Calculated properties

Ge4SeS3 (P-1), Sb on Se's site, an ordered alloy
functional: r2SCAN+rVV10
Bader charge of the Sb atom in charge state 0: -0.10 e
Bader charge of the Sb atom in charge state -1: -0.23 e